TiI4 on the Si/Ti-terminated C54 TiSi2(131) surface (a < b < c setting) | rev-vdW-DF2 (remark: some starts fell apart, so it may be short-lived) | shortest adsorbate-to-substrate Ti–Si bond distance 2.50 Å | shortest bond from adsorbate Ti to surface Ti 3.09 Å | shortest adsorbate-to-substrate I–Si bond distance 2.90 Å | shortest adsorbate-to-substrate I–Ti bond distance 2.73 Å | longest titanium-iodine bond length in the adsorbate 3.07 Å